{"formula": "CaCrRuP2", "sg": "I-4m2", "xc": "DFT-r2SCAN", "ωp [eV]": 3.51, "root-mean-square Fermi velocity [×10⁵ m/s]": 5.26, "electrical resistivity times electron MFP [×10⁻¹⁶ Ω m²]": 21.6, "lowest free-carrier plasma energy [eV]": 3.49, "maximum plasma energy ħω_p [eV]": 3.52, "ρ0λ along the best axis [×10⁻¹⁶ Ω m²]": 21.2}
{"formula": "Y2Se2S", "sg": "Immm", "xc": "DFT-r2SCAN", "r2SCAN Eg w/o SOC [eV]": 1.43}
{"formula": "IrPdP (iridium palladium phosphide)", "sg": "P4/nmm", "xc": "DFT-r2SCAN", "minimum palladium–phosphorus bond distance d_min [Å]": 2.24, "minimum iridium–phosphorus bond distance d_min [Å]": 2.36}
{"formula": "intermetallic Ca2IrGa", "sg": "R3m", "xc": "r²SCAN+rVV10", "optical reflectivity R at 450 nm [%]": 53, "optical reflectivity R at 550 nm [%]": 47, "optical reflectivity R at 633 nm [%]": 41, "optical reflectivity R at 650 nm [%]": 41}
{"formula": "intermetallic CaPtAl4", "sg": "Pmma", "xc": "DFT-r2SCAN", "average interband contribution to Im(ε) in the 800–2500 nm range": 18}
{"formula": "CuAuSi2", "sg": "P2/m", "xc": "DFT-r2SCAN", "absorption cross section per unit volume of a small sphere in water from 400 to 700 nm [μm²/μm³]": 12, "absorption cross section per unit volume of a small sphere in water from 700 to 1350 nm [μm²/μm³]": 6.6}
{"formula": "Na3WF7 (sodium tungsten fluoride)", "sg": "Cm", "xc": "r²SCAN+U", "DOS effective mass md* of the conduction band [mₑ]": 4.6, "NC (300 K) [cm⁻³]": 2.5e+20, "energy distance to the next-lowest conduction band with the same spin orientation [eV]": 0.14, "separation between Ec↑ and Ec↓ [eV]": 0.24, "hole effective mass [mₑ]": 38, "hole density-of-states effective mass [mₑ]": 23}
{"formula": "KZn(CO3)F", "sg": "P-6c2", "xc": "DFT-r2SCAN", "first-order pressure coefficient of the electronic gap [meV/GPa]": 26.7, "calculated volume deformation potential of the band gap aV [eV]": -1.66, "calculated direct band gap deformation potential ∂Eg,dir/∂ln V [eV]": -1.66, "bulk modulus B [GPa]": 62.1}
{"formula": "La3TaO7 (lanthanum tantalum oxide)", "sg": "Cmmm", "xc": "DFT-r2SCAN", "O 2p electron count per atom (filled states)": 4.8, "O 2p-band center vs. VBM (occupied states) [eV]": -1.63}
{"formula": "I6 K1 Sb1 V1", "sg": "P312", "xc": "r²SCAN+U+rVV10", "minimum vanadium–iodine bond distance d_min [Å]": 2.87, "minimum antimony–iodine bond distance d_min [Å]": 3.03, "minimum potassium–iodine bond distance d_min [Å]": 3.43}
{"formula": "F8 H2 Ir1 Na2", "sg": "C2/m", "xc": "DFT-r2SCAN", "principal EFG component Vzz at the Na site [×10²¹ V/m²]": 0.34, "EFG asymmetry parameter η at the Na site": 0.76, "magnitude of the Na quadrupole coupling constant [MHz]": 0.858, "highest Na NQR frequency [MHz]": 0.468, "principal EFG component Vzz at the H site [×10²¹ V/m²]": 2.96, "EFG asymmetry parameter η at the H site": 0.00}
{"formula": "intermetallic Mg2Hf3Zr2", "sg": "Cmmm", "xc": "DFT-r2SCAN", "DOS(EF) [per eV per atom]": 0.84}
{"formula": "intermetallic Mg3PtCu2", "sg": "P-3m1", "xc": "DFT-r2SCAN", "remark": "metallic, and in good metals electrons carry most of the heat", "B/G": 2.56, "vl [km s⁻¹]": 4.46, "transverse wave speed cT [km s⁻¹]": 2.26, "average elastic wave velocity vm [km s⁻¹]": 2.54, "Debye temperature TD [K]": 304, "minimum lattice thermal conductivity [W m-1 K-1]": 0.81}
{"formula": "Pd1 S2 Se4 Ta2", "sg": "C2/m", "xc": "r²SCAN+rVV10", "elastic constant C44 [GPa]": 17.1, "elastic constant C55 [GPa]": 17.9, "elastic constant C66 [GPa]": 9.7, "elastic constant C15 [GPa]": 2.2, "elastic constant C25 [GPa]": 3.7, "elastic constant C35 [GPa]": 22.4}
{"formula": "CsPuMo2O8 (cesium plutonium molybdenum oxide)", "sg": "P-3m1", "xc": "DFT-r2SCAN", "spontaneous magnetization [T]": 0.22}
{"formula": "Bi1 La7 N2 Sb2", "sg": "I4/mmm", "xc": "r²SCAN+rVV10", "optical reflectivity R at 450 nm [%]": 36, "optical reflectivity R at 550 nm [%]": 28, "optical reflectivity R at 633 nm [%]": 22, "optical reflectivity R at 650 nm [%]": 23}
{"formula": "Ba2SrCaTe4 (barium strontium calcium telluride)", "sg": "P2/m", "xc": "r²SCAN+rVV10", "elastic constant C44 [GPa]": 29.4, "elastic constant C55 [GPa]": 29.4, "elastic constant C66 [GPa]": 21.3, "elastic constant C15 [GPa]": -10.4, "elastic constant C25 [GPa]": 10.4, "elastic constant C35 [GPa]": 0.0}
{"formula": "Ga2 Ge1 Na2 Se6", "sg": "Fdd2", "xc": "r²SCAN+rVV10", "DOS effective mass md* of the conduction band [mₑ]": 0.32, "NC (300 K) [cm⁻³]": 4.6e+18, "gap to the next-higher conduction band [eV]": 0.35, "hole effective mass [mₑ]": 1.4, "hole density-of-states effective mass [mₑ]": 1.4, "VB effective density of states at room temperature [cm⁻³]": 4e+19}
{"formula": "LaNiIrO6 (lanthanum nickel iridium oxide)", "sg": "P312", "xc": "r²SCAN+U", "Ir 5d electron count per atom (filled states)": 6.0, "Ir 5d-band center vs. VBM (occupied states) [eV]": -4.90, "O 2p electron count per atom (filled states)": 4.8, "O 2p-band center vs. VBM (occupied states) [eV]": -3.11}
{"formula": "Ag1 S1 Se2 Sr1 Y1", "sg": "Cmcm", "xc": "DFT-r2SCAN", "elastic constant C11 [GPa]": 108, "elastic constant C12 [GPa]": 32.3, "elastic constant C13 [GPa]": 31.2, "elastic constant C22 [GPa]": 84.7, "elastic constant C23 [GPa]": 32.3, "elastic constant C33 [GPa]": 98.3}
{"formula": "CsTlCuCl6 (cesium thallium copper chloride)", "sg": "C2", "xc": "r²SCAN+U+rVV10", "average atomic basin volume of cesium from Bader analysis [Å³]": 38.8, "average atomic basin volume of thallium from Bader analysis [Å³]": 17.9, "average atomic basin volume of copper from Bader analysis [Å³]": 11.1, "average atomic basin volume of chlorine from Bader analysis [Å³]": 31.4}
{"formula": "intermetallic Ni9InGa2", "sg": "P4/mmm", "xc": "DFT-r2SCAN", "absorption cross section per unit volume of a small sphere in water from 400 to 700 nm [μm²/μm³]": 19, "absorption cross section per unit volume of a small sphere in water from 700 to 1350 nm [μm²/μm³]": 3.1}
{"formula": "K3TlMn2Br8", "sg": "P-3m1", "xc": "r²SCAN+U+rVV10 shifted to the HSE06 gap", "n∞": 1.75, "clamped-ion dielectric permittivity ε(∞)": 3.07, "real refractive index (589 nm)": 1.80, "zero-frequency electronic birefringence Δn(0)": 0.056, "birefringence at a wavelength of 589 nm": 0.060, "Abbe's number": 23}
{"formula": "Ag5Mn3Cl16 (silver manganese chloride)", "sg": "Cm", "xc": "r²SCAN+U+rVV10", "net magnetic moment μ [μB per atom]": 0.42}